DFT-HSE06 gives the complex formed by nitrogen-site fluorine and nitrogen-site fluorine in hexagonal GaN (charge +1, spin 1/2, about C1 symmetry, nucleus: N with 4 Ga at 1.94 to 1.95 Å, 1.95 Å from the atom with the most spin) (remark: this charge is never the stable one) a principal ¹⁴N hyperfine value (smallest in size) of 25.3 MHz, a principal ¹⁴N hyperfine value (middle in size) of 25.4 MHz, a principal ¹⁴N hyperfine value (largest in size) of 35.2 MHz and a core-polarization part of the isotropic ¹⁴N hyperfine coupling of -2.86 MHz.

DFT-HSE06 predicts that Co on B's site in BN (F-43m) (charge 0, spin 1, about Cs symmetry, nucleus: N with 3 B at 1.51 to 1.55 Å and 1 Co at 1.77 Å, 1.77 Å from the atom with the most spin) has a principal ¹⁴N hyperfine value (smallest in size) of 1.04 MHz, a principal ¹⁴N hyperfine value (middle in size) of -2.14 MHz, a principal ¹⁴N hyperfine value (largest in size) of 3.27 MHz and a core-polarization part of the isotropic ¹⁴N hyperfine coupling of -0.13 MHz.

DFT-HSE06 gives the complex formed by interstitial nitrogen and aluminum-site gallium in wurtzite AlN (P63mc, hexagonal) (charge +2, spin 1/2, about C1 symmetry, nucleus: N with 1 N at 1.18 Å and 2 Al at 1.95 to 2.00 Å, part of the defect, 1.18 Å from the atom with the most spin) a principal ¹⁴N hyperfine value (smallest in size) of -14.2 MHz, a principal ¹⁴N hyperfine value (middle in size) of -17.8 MHz, a principal ¹⁴N hyperfine value (largest in size) of 33.7 MHz and a core-polarization part of the isotropic ¹⁴N hyperfine coupling of -14.3 MHz.

DFT-HSE06 gives N on O's site next to O on N's site in Si2N2O (Cmc21) (charge -1, spin 1/2, about C1 symmetry, nucleus: N with 3 Si at 1.73 to 1.74 Å, 2.69 Å from the atom with the most spin) (remark: this charge is never the stable one) a principal ¹⁴N hyperfine value (smallest in size) of 6.11 MHz, a principal ¹⁴N hyperfine value (middle in size) of 6.13 MHz, a principal ¹⁴N hyperfine value (largest in size) of 13.7 MHz and a core-polarization part of the isotropic ¹⁴N hyperfine coupling of -2.22 MHz.